Simulation summary

## H3Nb2 (space group Fdd2)
DFT (r2SCAN) results
formation energy: -0.18 eV per atom

## Al3ErN4O3SiSr (space group P63mc)
DFT (r2SCAN) results
bulk modulus: 169 GPa

## 3C-aluminum nitride, temperature: 300
Boltzmann equation in PET-MAD, on a structure that the potential relaxed and DFT didn't results
mean lattice thermal conductivity at 300 K by the Boltzmann equation in a learned potential: 289.65 W/(m K)
lattice thermal conductivity in its best direction at 300 K by the Boltzmann equation in a learned potential: 289.65 W/(m K)
lattice thermal conductivity in its worst direction at 300 K by the Boltzmann equation in a learned potential: 289.65 W/(m K)
ratio of the best direction's lattice thermal conductivity to the worst's at 300 K by the Boltzmann equation in a learned potential: 1.00
mean lattice thermal conductivity with one isotope of each element at 300 K by the Boltzmann equation in a learned potential: 289.96 W/(m K)
mean width of the phonons, as a share of their frequency, at 300 K by the Boltzmann equation in a learned potential: 0.18 %
expt.: AlN (P63mc): thermal conductivity 180 W/(m K) (ceramic, sintered)

## nisbite (nickel diantimonide)
DFT (r2SCAN) results
calculated band gap: 0.00 eV